orthorhombic strontium tin sulfide (SrSnS3) (#62), face: (1 0 1) by a search for surface states (r2SCAN+rVV10) -> calculated combined extension of occupied and unoccupied surface states into the gap 0.26 eV, calculated extent of occupied surface states into the band gap 0.26 eV, calculated intrusion of empty surface bands into the bulk gap 0.00 eV
CdSnP2 chalcopyrite, face: (1 1 0) by a search for surface states (r2SCAN) -> calculated combined extension of occupied and unoccupied surface states into the gap 0.00 eV, calculated extent of occupied surface states into the band gap 0.00 eV, calculated intrusion of empty surface bands into the bulk gap 0.00 eV
Mg3SbN (Pm-3m), face: (3 1 0) by a search for surface states (r2SCAN) -> calculated combined extension of occupied and unoccupied surface states into the gap 0.37 eV, calculated extent of occupied surface states into the band gap 0.26 eV, calculated intrusion of empty surface bands into the bulk gap 0.11 eV
orthorhombic lutetium indium oxide (LuInO3) (#73) by a search for surface states (r2SCAN) -> calculated combined extension of occupied and unoccupied surface states into the gap 0.32 eV, calculated extent of occupied surface states into the band gap 0.32 eV, calculated intrusion of empty surface bands into the bulk gap 0.00 eV
pyrochlore Ca2Sb2O7 by a search for surface states (r2SCAN) (remark: may differ on a face or cut of like energy) -> calculated combined extension of occupied and unoccupied surface states into the gap 0.56 eV
tetragonal Cu2BeSiTe4 (#82), face: (1 0 2) by a search for surface states (r2SCAN) -> calculated combined extension of occupied and unoccupied surface states into the gap 0.81 eV
tetragonal silver magnesium tin telluride (Ag2MgSnTe4) (#82), face: (1 0 2) by a search for surface states (r2SCAN+rVV10) -> calculated combined extension of occupied and unoccupied surface states into the gap 0.10 eV, calculated extent of occupied surface states into the band gap 0.08 eV, calculated intrusion of empty surface bands into the bulk gap 0.02 eV
orthorhombic SrCu2GeSe4 (#40), face: (1 0 0) by a search for surface states (r2SCAN) -> calculated combined extension of occupied and unoccupied surface states into the gap 0.00 eV, calculated extent of occupied surface states into the band gap 0.00 eV, calculated intrusion of empty surface bands into the bulk gap 0.00 eV
orthorhombic BeSiN2, face: (1 0 0) by a search for surface states (r2SCAN) -> calculated combined extension of occupied and unoccupied surface states into the gap 2.95 eV, calculated extent of occupied surface states into the band gap 0.92 eV, calculated intrusion of empty surface bands into the bulk gap 2.03 eV
Sr3Nd4O9 (Cc), face: (0 1 0) by a search for surface states (r2SCAN) (remark: may differ on a face or cut of like energy; 4f levels left out) -> calculated combined extension of occupied and unoccupied surface states into the gap 1.52 eV, calculated extent of occupied surface states into the band gap 0.50 eV, calculated intrusion of empty surface bands into the bulk gap 1.02 eV
orthorhombic CdAsP (#33), face: (1 1 0) by a search for surface states (r2SCAN) -> calculated combined extension of occupied and unoccupied surface states into the gap 0.06 eV, calculated extent of occupied surface states into the band gap 0.00 eV, calculated intrusion of empty surface bands into the bulk gap 0.06 eV
CuTaO3 (C2/m), face: (0 0 1) by a search for surface states (r2SCAN) -> calculated combined extension of occupied and unoccupied surface states into the gap 0.02 eV, calculated extent of occupied surface states into the band gap 0.02 eV, calculated intrusion of empty surface bands into the bulk gap 0.00 eV
T2-MgAl2C2, face: (1 0 0) by a search for surface states (r2SCAN) -> calculated combined extension of occupied and unoccupied surface states into the gap 0.75 eV, calculated extent of occupied surface states into the band gap 0.00 eV, calculated intrusion of empty surface bands into the bulk gap 0.75 eV
BaTe2O6 (Cmcm), face: (0 1 0) by a search for surface states (r2SCAN) -> calculated combined extension of occupied and unoccupied surface states into the gap 0.04 eV, calculated extent of occupied surface states into the band gap 0.00 eV, calculated intrusion of empty surface bands into the bulk gap 0.04 eV
tetragonal copper magnesium tin selenide (Cu2MgSnSe4) (#82) by a search for surface states (r2SCAN) (remark: a learned potential puts a cut that couldn't be used 0.07 J/m² lower) -> calculated combined extension of occupied and unoccupied surface states into the gap 0.27 eV
tetragonal ordered CdTe0.25Se0.75 (#121) by a search for surface states (r2SCAN+rVV10) (remark: may differ on a face or cut of like energy) -> calculated combined extension of occupied and unoccupied surface states into the gap 0.03 eV, calculated extent of occupied surface states into the band gap 0.03 eV, calculated intrusion of empty surface bands into the bulk gap 0.00 eV
orthorhombic ZnInAsSe (#31) by a search for surface states (r2SCAN+rVV10) -> calculated combined extension of occupied and unoccupied surface states into the gap 0.01 eV, calculated extent of occupied surface states into the band gap 0.01 eV, calculated intrusion of empty surface bands into the bulk gap 0.00 eV
orthorhombic Sc2TeSe2 (#70) by a search for surface states (r2SCAN) (remark: may differ on a face or cut of like energy; a narrow gap among heavy atoms, without spin-orbit coupling) -> calculated combined extension of occupied and unoccupied surface states into the gap 0.00 eV, calculated extent of occupied surface states into the band gap 0.00 eV, calculated intrusion of empty surface bands into the bulk gap 0.00 eV
Cd4ZnS5 (Cmc21) by a search for surface states (r2SCAN) -> calculated combined extension of occupied and unoccupied surface states into the gap 0.00 eV, calculated extent of occupied surface states into the band gap 0.00 eV, calculated intrusion of empty surface bands into the bulk gap 0.00 eV
chalcopyrite AgAlTe2, face: (1 0 1) by a search for surface states (r2SCAN+rVV10) -> calculated combined extension of occupied and unoccupied surface states into the gap 0.00 eV, calculated extent of occupied surface states into the band gap 0.00 eV, calculated intrusion of empty surface bands into the bulk gap 0.00 eV
ilmenite-type MgSnO3 (#148), face: (0 1 2) by a search for surface states (r2SCAN) -> calculated combined extension of occupied and unoccupied surface states into the gap 0.93 eV, calculated extent of occupied surface states into the band gap 0.65 eV, calculated intrusion of empty surface bands into the bulk gap 0.29 eV
stannite-type CuZn2GaS4, face: (1 1 0), atoms: as cut by a search for surface states (r2SCAN) -> calculated combined extension of occupied and unoccupied surface states into the gap 1.09 eV, calculated extent of occupied surface states into the band gap 0.30 eV, calculated intrusion of empty surface bands into the bulk gap 0.80 eV
AcAlO3 (Pm-3m), face: (2 1 1), atoms: as cut by a search for surface states (r2SCAN) -> calculated combined extension of occupied and unoccupied surface states into the gap 2.89 eV, calculated extent of occupied surface states into the band gap 1.11 eV, calculated intrusion of empty surface bands into the bulk gap 1.79 eV